DFT results

According to r2SCAN+rVV10, a neutral Mn vacancy in TiMnO4 (space group P2/c) (24-atom cell, from the pure elements) (remark: not the ground state) has an E_form of 11.16 eV.